An O atom (neighbours Zn at 1.90 Å (which has 4 O), In at 2.03 Å (4 O), In at 2.05 Å (5 O); 2.44 Å from the defect) at an O vacancy (charge +1; the missing O was bonded to 3 In; nearest metals In at 2.2 Å, In at 2.3 Å, In at 3.0 Å, Zn at 3.2 Å and In at 3.7 Å) in low-density amorphous InGaZnO4 (4.75 g/cm³) was studied in r²SCAN (remark: a learned potential made the glass; this form is never the stable one in HSE06), where its s contribution to the local spin moment in the PAW sphere equals 0.008 electrons and its p spin population ρp inside the atom's PAW sphere equals 0.038 electrons.